First-principles data

Q: What does DFT-r2SCAN give for BaIn$_2$Pd$_4$Y (P-6m2, #187)?
A: The E$_{form}$ is -0.77 eV atom⁻¹.

Q: What does r2SCAN+rVV10 give for KHgRhCl6 (P-31c)?
A: The E$_{form}$ is -1.20 eV atom⁻¹.

Q: What does DFT-r2SCAN give for AgInLa (P-6m2, #187)?
A: The E$_{form}$ is -0.53 eV atom⁻¹.

Task: estimate the DFT-r2SCAN result for Ga$_5$IrSc$_3$ (Amm2, #38).
Answer: E$_{form}$ -0.74 eV atom⁻¹

Q: What does r2SCAN+rVV10 give for ordered Cs$_{0.5}$Rb$_{0.5}$ZnSb (P-3m1, #164)?
A: The E$_{form}$ is -0.50 eV atom⁻¹.

Task: estimate the r2SCAN+rVV10 result for BrClORb$_4$ (Cmcm, #63).
Answer: E$_{form}$ -1.68 eV atom⁻¹

Task: estimate the DFT-r2SCAN result for Ga$_2$NiRh$_4$Y (P4/mmm, #123).
Answer: E$_{form}$ -0.62 eV atom⁻¹

Task: estimate the DFT-r2SCAN result for As$_3$Ba$_2$Pd$_3$ (Immm, #71).
Answer: E$_{form}$ -0.94 eV atom⁻¹

Q: What does DFT-r2SCAN give for Pd8SnGe2 (Immm)?
A: The E$_{form}$ is -0.45 eV atom⁻¹.

Q: What does DFT-r2SCAN give for B$_4$Fe$_3$Ir$_2$Y$_2$ (Fmmm, #69)?
A: The E$_{form}$ is -0.49 eV atom⁻¹.

Task: estimate the DFT-r2SCAN result for ordered Sr$_{0.5}$Ca$_{0.5}$Ag$_2$In (R-3m, #166).
Answer: E$_{form}$ -0.29 eV atom⁻¹

Q: What does r2SCAN+U give for Fe$_3$NbO$_{24}$P$_6$V$_2$ (R3, #146)?
A: The E$_{form}$ is -2.40 eV atom⁻¹.

Task: estimate the r2SCAN+rVV10 result for Rb2Ag2MgCl6 (R-3m).
Answer: E$_{form}$ -1.62 eV atom⁻¹

Task: estimate the DFT-r2SCAN result for C-type aluminum metaphosphate.
Answer: E$_{form}$ -2.55 eV atom⁻¹

Task: estimate the r2SCAN+rVV10 result for C$_{15}$H$_{12}$F$_2$O$_2$ (P-1, #2).
Answer: E$_{form}$ -0.26 eV atom⁻¹

Task: estimate the r2SCAN+rVV10 result for MgTe$_8$Y$_6$ (Fm-3m, #225).
Answer: E$_{form}$ -1.54 eV atom⁻¹